First-principles data

HSE06 run on baddeleyite-type HfO2, (Si_Hf–Sr_Hf) defect complex (remark: some electrons of Si_Hf–Sr_Hf(-4) may be the host's own; some electrons of Si_Hf(-2) may be the host's own) finished: pair binding energy for EF at the CBM (positive if bound) = -0.24 eV